Q: What does HISS+SOC give for ZnCu₂GeS₃Te (space group Cm) (under +3% shear between [001] and [010])?
A: The theoretical min. direct gap is 1.728 eV, the ΔE vs. the undeformed cell is 2.279 meV/atom and the shearing stress is 1.181 GPa.

Q: What does r2SCAN give for Nb3Ir (space group Pm-3n) (+1% biaxial strain in the (001) plane, other dimensions held)?
A: The average DOS within approximately ±0.2 eV of the Fermi level is 0.558 states/eV per atom, the ΔE vs. the undeformed cell is 5.986 meV/atom and the mean in-plane stress (negative in compression) is 5.477 GPa.

Task: estimate the r2SCAN+rVV10 result for FeLa₃Sb (space group P4mm).
Answer: average DOS within approximately ±0.2 eV of the Fermi level 0.778 states/eV per atom

Q: What does PBEsol give for HgMgNa₂F₆ (space group R3)?
A: The bulk modulus K is 60 GPa.